We ran r²SCAN on substitutional Cr on the Fe site in Cu3FeSe4 (P-43m, #215) (1 in 4) and found that its substitution energy is -0.62 eV.
We ran HSE on substitutional Cu on the Zn site in CdZnTe2 (R3m, #160) (1 in 7) (remark: doubtful: it includes the strain energy of another functional's geometry) and found that its substitution energy is 1.56 eV.
When substitutional S on the O site in Ca6Al2O (C2/m, #12) (1 in 4) is calculated with r2SCAN+D3(BJ), the substitution energy is 2.55 eV.
We ran GGA-PBEsol on substitutional Cd on the Mg site in CaMgIn (I4/mmm, #139) (1 in 10) and found that its substitution energy is -0.17 eV.
When Ag substituting for Zn in Cu2ZnGeTe4 (I-4) (1 in 5) is calculated with r²SCAN, the substitution energy is 0.93 eV.
When substitutional Ga on the Cu site in SrCu3O4 (Pm-3n, #223) (1 in 12) is calculated with GGA-PBEsol, the substitution energy is -1.74 eV.
When substitutional Mg on the Ge site (site 2 of 3) in IrGe4 (P3_121, #152) (1 in 24) is calculated with AM05 (remark: doubtful: it includes the strain energy of another functional's geometry), the substitution energy is 0.43 eV.
When Hf substituting for Sc (next to 10 In and 2 Sc) in Sc3In7 (P-1) (1 in 9) is calculated with GGA-PBEsol, the substitution energy is 0.68 eV.